Compound  Symmetry  Functional  Remark  Result
TiTa2V2O10  P-421m  HSE06 hybrid DFT  the magnetic order is undecided  maximum local moment m_max 1.54 μ_B; μ0M 0.00 T; energy of the lowest non-ferromagnetic order relative to the ferromagnetic state -2 meV per magnetic atom
Sc3Ti2Ge3  Pnma  r2SCAN meta-GGA  -  maximum local moment m_max 0.89 μ_B; μ0M 0.20 T; absolute DOS spin polarization at EF 32 %; energy of the lowest non-ferromagnetic order relative to the ferromagnetic state 23 meV per magnetic atom
La8Ni4Br7  C2/m  r2SCAN meta-GGA  the magnetic order is undecided  maximum local moment m_max 0.24 μ_B; μ0M 0.00 T; absolute DOS spin polarization at EF 0.00 %; energy of the lowest non-ferromagnetic order relative to the ferromagnetic state -3 meV per magnetic atom
Mg16Hf15CoB64  P6/mmm  r2SCAN meta-GGA  the magnetic order is undecided  maximum local moment m_max 2.03 μ_B; μ0M 0.03 T; absolute DOS spin polarization at EF 4 %
Pb8Zr7TcO24  R3  HSEsol  -  maximum local moment m_max 1.68 μ_B; μ0M 0.06 T
KNiO2  C2/m  r2SCAN+U  the magnetic order is undecided  maximum local moment m_max 0.83 μ_B; μ0M 0.17 T; energy of the lowest non-ferromagnetic order relative to the ferromagnetic state 0.0 meV per magnetic atom
TiV2O4  Cmmm  r2SCAN meta-GGA  -  maximum local moment m_max 1.94 μ_B; μ0M 0.00 T; energy of the lowest non-ferromagnetic order relative to the ferromagnetic state -279 meV per magnetic atom
Y2Mn2B7C  Pmc21  r2SCAN meta-GGA  -  maximum local moment m_max 2.56 μ_B; μ0M 0.00 T; absolute DOS spin polarization at EF 0.00 %; energy of the lowest non-ferromagnetic order relative to the ferromagnetic state -7 meV per magnetic atom
Ce6Pd16Al7  Fm-3m  r2SCAN meta-GGA  the magnetic order is undecided  maximum local moment m_max 0.84 μ_B; μ0M 0.00 T; absolute DOS spin polarization at EF 0.00 %; energy of the lowest non-ferromagnetic order relative to the ferromagnetic state -1 meV per magnetic atom
Ce2Mo3O12  C2/c  r2SCAN meta-GGA  the magnetic order is undecided  maximum local moment m_max 0.94 μ_B; μ0M 0.09 T; energy of the lowest non-ferromagnetic order relative to the ferromagnetic state 0.0 meV per magnetic atom
Cu2ReBr6  P21/c  r2SCAN+rVV10  -  maximum local moment m_max 1.79 μ_B; μ0M 0.00 T; energy of the lowest non-ferromagnetic order relative to the ferromagnetic state -37 meV per magnetic atom
LiGdSi2N4  Pca21  r2SCAN meta-GGA  the magnetic order is undecided  maximum local moment m_max 6.91 μ_B; μ0M 0.00 T; energy of the lowest non-ferromagnetic order relative to the ferromagnetic state 0.0 meV per magnetic atom
ZrV2N3  Immm  r2SCAN meta-GGA  -  maximum local moment m_max 1.48 μ_B; μ0M 0.00 T; absolute DOS spin polarization at EF 0.00 %; energy of the lowest non-ferromagnetic order relative to the ferromagnetic state -220 meV per magnetic atom
LaFeSi  P4/nmm  r2SCAN meta-GGA  -  maximum local moment m_max 2.42 μ_B; μ0M 0.00 T; absolute DOS spin polarization at EF 0.00 %; energy of the lowest non-ferromagnetic order relative to the ferromagnetic state -152 meV per magnetic atom
Ba2ScMoO6  I4/mmm  r2SCAN+U  -  maximum local moment m_max 0.51 μ_B; μ0M 0.00 T; energy of the lowest non-ferromagnetic order relative to the ferromagnetic state -19 meV per magnetic atom
TiW2N4  P-3m1  r2SCAN meta-GGA  the magnetic order is undecided  maximum local moment m_max 0.36 μ_B; μ0M 0.08 T; absolute DOS spin polarization at EF 50 %; energy of the lowest non-ferromagnetic order relative to the ferromagnetic state 1 meV per magnetic atom